Calculated properties

We ran r²SCAN+U on the (110) Mg₂VO₄ surface (I4₁/amd) (a half-occupied layer of Mg₂O₄ termination above V) and found that its local moment on the vanadium atoms nearest the surface is 0.01 μ_B.
We ran r²SCAN on the (110) Zr₂Co₆B surface (Fm-3m) (2 Co termination above Zr₂Co₂B) and found that its local moment on the cobalt atoms nearest the surface is 1.80 μ_B.
We ran r²SCAN+rVV10 on the (01-1) C₂H₇GdO₈S surface (P-1) (H (out of HO) termination above H (out of GdC₂H₂O₂), O, O, H, H, H, GdC₂HO₂ (out of GdC₂H₂O₂), O (out of HO) and O) and found that its local moment on the gadolinium atoms nearest the surface is 6.86 μ_B.
When the (0001) RbYbS₂ surface (R-3m) (a half-occupied layer of Rb termination above S) is calculated with r²SCAN+rVV10, the local moment on the ytterbium atoms nearest the surface is 0.76 μ_B.
When the (11-1) MnFe(BO₃)₂ surface (P-1) (2 O termination above MnFeB₂O₂) is calculated with r²SCAN+U, the local moment on the iron atoms nearest the surface is 3.86 μ_B and the local moment on the manganese atoms nearest the surface is 3.34 μ_B.
We ran r²SCAN on the (10-10) BiRhGeO₆ surface (P-31c) (Ge (out of RhGe) termination above a half-occupied layer of O, a half-occupied layer of O, Rh (out of RhGe) and Bi₂O₄) and found that its local moment on the rhodium atoms nearest the surface is 0.56 μ_B.
We ran r²SCAN on the (10-10) Zr₆FeSb₂ surface (P-62m) (Zr termination above Sb) and found that its local moment on the iron atoms nearest the surface is 1.34 μ_B.
When the (110) surface of Co4Pt5 (I4/mmm) (ending in Co over 2 Pt) is calculated with r²SCAN, the local moment on the cobalt atoms nearest the surface is 2.26 μ_B and the local moment on the platinum atoms nearest the surface is 0.37 μ_B.
We ran r²SCAN+U on the (100) surface of MnCr2O4 (Fd-3m) (ending in half a plane of Mn over 2 O) and found that its local moment on the manganese atoms nearest the surface is 4.15 μ_B and its local moment on the chromium atoms nearest the surface is 2.35 μ_B.
When the (100) surface of BaFeF4 (Cmc21) (ending in half a plane of BaFeF4 over BaFeF4) is calculated with r²SCAN+U, the local moment on the iron atoms nearest the surface is 3.36 μ_B.
When the (010) MnFe₅Al₆ surface (Cmmm) (Fe₂Al₂ termination above MnFeAl₂) is calculated with r²SCAN, the local moment on the iron atoms nearest the surface is 2.72 μ_B and the local moment on the manganese atoms nearest the surface is 3.19 μ_B.
When the (110) Cr₃Ga surface (Pm-3n) (a half-occupied layer of Ga termination above 2 Cr) is calculated with r²SCAN, the local moment on the chromium atoms nearest the surface is 3.46 μ_B.